First-principles data

SevenNet-l3i5 (machine-learned potential) gives substitutional tin on the gallium site in Cu1 Ga1 Hg2 Se4 in I-4, No. 82 (1 in 5) a substitutional energy of 0.68 eV. optB86b-vdW predicts that In substituting for Cd (site 2 of 4) in MgCd4S2Se3 in Cm (1 in 12) (remark: doubtful: it includes the strain energy of another functional's geometry) has a substitutional energy of 0.70 eV. r²SCAN+SOC gives substitutional cadmium on the indium site (site 2 of 2) in Ag1 In3 Ti12 in P4/mmm, No. 123 (1 in 6) (remark: doubtful: it includes the strain energy of another functional's geometry) a substitutional energy of 0.80 eV. SevenNet-l3i5 (machine-learned potential) predicts that substitutional carbon on the nitrogen site in B1 Hf5 N4 in I4/m, No. 87 (1 in 12) has a substitutional energy of 1.53 eV. r²SCAN+SOC predicts that Hf substituting for Nb in Zr4NbAu3 in P4/mmm (1 in 4) (remark: doubtful: it includes the strain energy of another functional's geometry) has a substitutional energy of -0.15 eV. DFT-PBEsol gives Mn substituting for Si (site 1 of 3) in Fe11Si5 in Pm-3m (1 in 10) a substitutional energy of 0.82 eV. DFT-PBEsol gives substitutional sodium on the scandium site in CrB-type ScSi in Cmcm, No. 63 (1 in 14) a substitutional energy of 2.60 eV. PET-MAD-S 1.6 (machine-learned potential) predicts that substitutional lutetium on the molybdenum site in Mo1 P1 in P3m1, No. 156 (1 in 18) has a substitutional energy of -0.39 eV. DFT-HSE06 predicts that substitutional selenium on the nitrogen site in N1 Ta3 Zn2 in P4132, No. 213 (1 in 4) (remark: doubtful: it includes the strain energy of another functional's geometry) has a substitutional energy of 4.13 eV. DFT-HSE06 gives substitutional lithium on the lead site in clausthalite (PbSe) (1 in 16) a substitutional energy of -0.12 eV. DFT-PBEsol gives substitutional scandium on the zirconium site in Ca1 Mn4 Si4 Zr1 in P4/mmm, No. 123 (1 in 4) a substitutional energy of 0.30 eV. SevenNet-l3i5 (machine-learned potential) gives substitutional sulfur on the oxygen site (2-fold site) in Al5 N3 O3 in Pmm2, No. 25 (1 in 12) a substitutional energy of 3.48 eV. DFT-PBEsol gives substitutional cadmium on the gallium site (site 1 of 2) in Ga1 Mg2 in P31c, No. 159 (1 in 18) a substitutional energy of 0.34 eV. DFT-PBEsol predicts that substitutional lead on the germanium site (4-fold site) in Ge2 Pt2 Y1 in Cmme, No. 67 (1 in 12) has a substitutional energy of 1.41 eV. DFT-PBEsol predicts that substitutional silver on the indium site in CuAu-ordered CuInS2 in P-4m2, No. 115 (1 in 8) has a substitutional energy of 1.59 eV. PET-OMAD-S (machine-learned potential) predicts that substitutional strontium on the calcium site in As1 Ca1 N1 Ni1 in P4/nmm, No. 129 (1 in 8) has a substitutional energy of 0.23 eV. rVV10 gives Ga substituting for V (next to 6 Se) in Hf3V2Se9Te in P3m1 (1 in 6) a substitutional energy of 0.93 eV. r²SCAN+SOC gives substitutional chlorine on the carbon site (4-fold site) in Al8 C3 N4 in R-3m, No. 166 (1 in 12) a substitutional energy of 2.01 eV. DFT-PBEsol gives substitutional germanium on the gallium site (site 2 of 2) in Al3 As7 Ga4 in P1, No. 1 (1 in 8) (remark: doubtful) a substitutional energy of 1.35 eV. r²SCAN+D3(BJ)-ATM gives substitutional tantalum on the tungsten site in Al2 W1 Zn1 in I-4m2, No. 119 (1 in 9) a substitutional energy of -0.24 eV. DFT-PBEsol gives substitutional gold on the copper site (6-fold site) in Cu3 In3 Ni4 in P-3m1, No. 164 (1 in 9) a substitutional energy of -0.28 eV. r²SCAN+D3(BJ)-ATM gives substitutional phosphorus on the oxygen site in Na1 O4 Pt3 in Pm-3n, No. 223 (1 in 16) a substitutional energy of 2.27 eV. DFT-PBEsol gives Ag substituting for Ir in Mg6IrBi2 in P31m (1 in 6) (remark: doubtful) a substitutional energy of 0.36 eV. SevenNet-0 (machine-learned potential) gives Pb substituting for Ga in Mg4RhGa in I4/mcm (1 in 4) a substitutional energy of 0.69 eV.